Task: estimate the r2SCAN result for IrSi3As3 [P1].
Answer: B0 123 GPa

Task: estimate the r2SCAN result for Be₁₂BC₅ [P4/nmm, tetragonal].
Answer: B0 196 GPa

Q: What does PBEsol give for Sc₅MgOs₄ [P4/m, tetragonal]?
A: The B0 is 139 GPa.

Task: estimate the r2SCAN+rVV10 result for GaSn2Bi [I-42d].
Answer: B0 44 GPa

Task: estimate the r2SCAN+rVV10 result for Mo₂S₃ (molybdenum(III) sulfide) [P1̄, triclinic].
Answer: B0 109 GPa

Task: estimate the r2SCAN result for Zr₃Ni₂AlN [Fd3̄m, cubic].
Answer: B0 169 GPa

Task: estimate the r2SCAN result for MgGaAlO₄ [Imma, orthorhombic].
Answer: B0 204 GPa

Task: estimate the r2SCAN+rVV10 result for Ba2ZnSbO6 [Fm-3m].
Answer: B0 115 GPa

Task: estimate the r2SCAN+U result for Ta2V4O9 [R-3c].
Answer: B0 201 GPa

Q: What does r2SCAN+U give for Y2Ni2O7 [Fd-3m]?
A: The B0 is 207 GPa.

Task: estimate the r2SCAN+D4 result for ThZrTe₆ [Pm, monoclinic].
Answer: B0 26 GPa

Q: What does r2SCAN give for Y₅RhAu₉ [I4mm, tetragonal]?
A: The B0 is 110 GPa.